Computed values

## OH-terminated amorphous SiO2 (4.1 OH nm⁻²), SnCl4 adsorbed, supercell area of 1.45 nm²
optB88-vdW//r2SCAN+rVV10 results
remark: not checked against measurements; one patch of a glass that a learned potential made; the slab has a lower form
adsorption energy for molecular (undissociated) adsorption, negative if favourable: -0.87 eV

## freestanding (001)-oriented ZrO2 thin film 6 cation layers thick, cut from the ferroelectric orthorhombic Pca2_1 phase, polar axis along c, under +1.5% biaxial strain, 1 OH⁻ adsorbed on the positive surface and 1 H⁺ on the negative surface per 27 Å² cell
one-shot HSE06 on r2SCAN+rVV10 orbitals and geometries results
remark: this method missed its lab check; sensitive to the arrangement of H; the k-mesh can miss a band edge
bulk-based ionization potential (IP) of the positive polar face: 7.56 eV
ionization energy from the bulk VBM at the negative polar surface: 7.34 eV

## amorphous HfO2 with 6.7 OH per nm², reaction O-H* + MoO2Cl2 → O-MoO2Cl* + HCl at a full inhibitor layer of butylphosphonic acid (bound by BuPO3H2 + OH* → PC4H10O3* + H2O; 3.3 per nm²), less one molecule per cell,, 1.19 nm² cell, gas at 10 Pa
transition-state theory on HSE06-D3(BJ)//r2SCAN+rVV10 results
remark: not checked against measurements; one patch of a glass that a learned potential made; with estimated vibrations
Arrhenius activation energy for reaction from the adsorbed state (400 °C): 0.89 eV
base-10 logarithm of the unimolecular rate constant from the adsorbed state in s⁻¹ at 400 °C: 6.6
common logarithm of the rate coefficient for the reverse process (per second) at 400 °C: 10.5
base-10 logarithm of the reactive sticking coefficient, 400 °C: -2.6

## silylation channel of the gas-phase NbCl5 + SiHCl3 reaction leading to Nb(SiCl3)Cl4 + HCl
ωB97M-V//ωB97X-D3(BJ) results
Eckart tunnelling correction κ for the highest-energy TS at 100 °C: 1.1
Eckart tunnelling correction κ for the highest-energy TS at 200 °C: 1.1
Eckart tunnelling correction κ for the highest-energy TS at 300 °C: 1
Eckart tunnelling correction κ for the highest-energy TS at 400 °C: 1

## polar orthorhombic (Pca21) ZrO2 with Sr on 6.25% of the cation sites and Mo on 6.25% of the cation sites, cell and ions relaxed to zero stress, single Zr28Sr2Mo2O64 SQS cell
r2SCAN+rVV10 results
V per cation: 34.46 Å3
average polar distortion amplitude per anion, measured from the fluorite positions: 0.265 Å

## the 180° domain wall on (10-10) in wurtzite ZnSe, the zigzag inversion boundary IDB*, at -3% biaxial strain across the polar axis
r2SCAN+rVV10 results
remark: not checked against measurements; small changes of the gap are unreliable
calculated energy band gap (of a single domain, on the supercell's k-mesh): 1.89 eV
calculated energy band gap (with the walls, on the supercell's k-mesh): 1.96 eV
VBM position relative to the single-domain VBM: -0.01 eV
CBM shift with respect to the single domain: 0.05 eV

## gas-phase reaction ZnCl(NHtBu) → ZnCl + NHtBu
PBE0-D3(BJ) results
Zn-N bond distance to the departing ligand in the reactant complex: 1.796 Å
total Wiberg-Mayer bond order to the leaving ligand: 0.58
relaxed stretching force constant of the bond being broken: 300 N/m
total Bader charge of the departing ligand in the reactant complex: -0.49 e
vertical electronic dissociation energy (unrelaxed fragments): 317 kJ/mol

## Ni(CH3N(CH3)CHCH(CH3)O) adsorbed at the Ni/Si-terminated (111) face of NiSi
rev-vdW-DF2 results
remark: this method missed its lab check
formation energy relative to Ni(s), CH4(g), H2O(g), NH3(g) and H2(g): 2.37 eV

## 3C-SiC (F-43m) with N on 1.56% of the C sites (7.6×10²⁰ cm⁻³), periodic array of neutral dopants, at the undoped r2SCAN lattice, no spin-orbit coupling
HSE06 on r2SCAN geometries results
remark: this method missed its lab check
EF − E_VBM: 2.612 eV
electron optical effective mass: 0.332 m₀
unscreened plasma frequency: 1.77 eV

## interstitial Ge atom in amorphous hydrogenated silicon nitride, a-SiN:H, containing 20 at.% H, charge state 0, ground-state site in each structural model, averaged over models
PBEsol on r2SCAN geometries results
remark: not checked against measurements; the glass is a bond-switching model; the guest binds to a flaw of the glass in some cells
solution energy relative to bulk Ge: 1.29 eV
insertion energy relative to an isolated Ge atom: -2.86 eV

## dissociation of gas-phase COBr2 on electron capture into neutral Br and a loose fragment complex of overall formula COBr⁻
CCSD(T)//ωB97X-D3(BJ) results
remark: not checked against measurements
thermodynamic energy threshold E_thr at 0 K: -1.24 eV

## α-Bi2Pd (space group C2/m, monoclinic), structure optimized with r2SCAN, axes chosen so that a > c > b
r2SCAN with spin–orbit coupling + Boltzmann transport with a constant relaxation time results
remark: the same calculation in r2SCAN missed its lab check on Hall coefficients for a constant mean free path
direction-averaged ordinary low-field Hall coefficient RH at 295 K (negative for electrons): 0.178 ×10⁻¹⁰ m³/C